DFT results

compound; space group; system; functional; remark; electron band mass [m0]
Mo3S4Se2; Cm; biaxially strained by +3% in the (001) plane; rev-vdW-DF2; doubtful; 0.72